First-principles data

Crystal & Symmetry & Case & Method & Remark & Surface energy σ [J m-2] \\
\hline
Sr2YNbO6 & P21/c & (100) surface & DFT (r2SCAN) & - & 1.18 \\
(10-12) Co$_{3}$GeSc$_{2}$ surface & P6$_{3}$/mmc, #194 & - & DFT (r2SCAN) & - & 1.77 \\
AcSi & Cmcm & (043) surface & r2SCAN+rVV10 & - & 1.00 \\
(111) F$_{4}$H$_{2}$Sr surface & Fddd, #70 & - & DFT (r2SCAN) & - & 0.36 \\
(331) Ni$_{2}$O$_{7}$Tb$_{2}$ surface & Fd-3m, #227 & NSP calculation & DFT (r2SCAN) & may be polar & 1.48 \\
(11-21) AsHfIr surface & P-62m, #189 & - & DFT (r2SCAN) & - & 0.92 \\
(21-31) Al$_{3}$LuTe$_{6}$ surface & P-31c, #163 & - & r2SCAN+rVV10 & - & 0.39 \\
(121) C$_{2}$Lu$_{2}$O$_{7}$ surface & P4$_{2}$/m, #84 & - & r2SCAN+rVV10 & - & 0.63 \\
KB4N4 & R-3m & (0001) surface & r2SCAN+rVV10 & - & 0.07 \\
(11-21) Au$_{2}$GaMg surface & P6$_{3}$/mmc, #194 & - & DFT (r2SCAN) & - & 1.04 \\
KSrCaNF2 & R3m & (11-20) surface & DFT (r2SCAN) & - & 0.74 \\
BaAg5Al7 & Imm2 & (010) surface & DFT (r2SCAN) & - & 0.95 \\
(221) GeOs$_{5}$Ti$_{4}$ surface & P2$_{1}$/m, #11 & - & DFT (r2SCAN) & - & 2.91 \\
(1-11) OsP$_{4}$Si$_{2}$ surface & P1, #1 & - & DFT (r2SCAN) & may be polar & 1.45 \\
RuAuAl2 & P4/mmm & (102) surface & DFT (r2SCAN) & - & 1.53 \\
(111) As$_{4}$Ge$_{2}$Hf$_{3}$ surface & Pnma, #62 & - & r2SCAN+rVV10 & - & 1.48 \\
(112) LaO$_{8}$TlW$_{2}$ surface & I-4, #82 & - & DFT (r2SCAN) & - & 0.37 \\
MnCo4Ge6 & I-42m & (001) surface & DFT (r2SCAN) & - & 1.53 \\
(001) Nb$_{2}$PtTe$_{4}$ surface & C2/m, #12 & - & DFT (r2SCAN) & - & 0.39 \\
(111) Cu$_{2}$PtSe$_{4}$Si surface & I-42m, #121 & - & DFT (r2SCAN) & - & 0.21 \\
(131) BiCaF$_{6}$K surface & Cmcm, #63 & - & DFT (r2SCAN) & - & 0.30 \\
FePd13 & C2/m & (011) surface & DFT (r2SCAN) & - & 1.56 \\
(12-1) Fe$_{5}$Na$_{4}$O$_{10}$ surface & P-1, #2 & - & r2SCAN+U+rVV10 & - & 0.83 \\
(11-2) brannerite-type copper(II) metavanadate surface & C2/m, #12 & - & r2SCAN+U+rVV10 & - & 1.13 \\
(11-22) CMo$_{2}$Nb$_{3}$Si$_{3}$ surface & P6$_{3}$/mcm, #193 & - & DFT (r2SCAN) & - & 2.32 \\
(10-1) CaO$_{12}$W$_{2}$Y$_{4}$ surface & C2/m, #12 & - & DFT (r2SCAN) & - & 1.28 \\
(10-14) N$_{2}$NaTa surface & R-3m, #166 & - & r2SCAN+rVV10 & - & 1.13 \\
(100) Cr$_{3}$Se$_{4}$ surface & Fd-3m, #227 & - & DFT (r2SCAN) & - & 0.60 \\
(0001) Co$_{4}$GaTi$_{3}$ surface & R-3m, #166 & - & DFT (r2SCAN) & - & 2.51 \\
(111) GeO$_{12}$Rb$_{2}$W$_{3}$ surface & P4$_{3}$32, #212 & - & DFT (r2SCAN) & may be polar & 0.96 \\
Ca5Ga6V4O24 & I4122 & (100) surface & DFT (r2SCAN) & - & 1.09 \\
(001) CsMoO$_{7}$Tc surface & Pma2, #28 & - & r2SCAN+U+rVV10 & - & 0.12 \\